{"formula": "unsupported 6-cation-layer (001) slab cleaved from ferroelectric o-HfO2 (Pca21)", "case": "polar direction [001], H2O taken up on top and bottom (3 each per 26 Å² cell), faces identified by the polarization of the freshly cut slab", "xc": "r2SCAN+rVV10", "remark": "not checked against measurements; the film left that phase as it relaxed, and what it became depends on the search; some molecules are loosely bound and turn easily; sensitive to the arrangement of H", "vacuum level difference between the polar faces (positive minus negative) [eV]": -1.28}
{"formula": "a free-standing (111) film of 4 cation layers cut from polar orthorhombic (Pca21) Hf0.5Zr0.5O2", "case": "polar axis c, Hf and Zr in alternate planes, with 4 H2O taken up on each face and 1 × (H⁺ taken off on the positive face and H⁺ added on the negative face) per 45 Å² cell", "xc": "LDA on r2SCAN+rVV10 geometries", "remark": "not checked against measurements; some molecules are loosely bound and turn easily; sensitive to the arrangement of H", "vacuum level difference between the polar faces (positive minus negative) [eV]": 0.57}
{"formula": "a free-standing (101) film of 8 cation layers cut from polar orthorhombic (Pca21) ZrO2", "case": "polar axis c, at +1.5% biaxial strain, with 1 × (OH⁻ added on the positive face and H⁺ added on the negative face) per 38 Å² cell", "xc": "r2SCAN on r2SCAN+rVV10 geometries", "remark": "not checked against measurements; sensitive to the arrangement of H", "vacuum level difference between the polar faces (positive minus negative) [eV]": 1.47}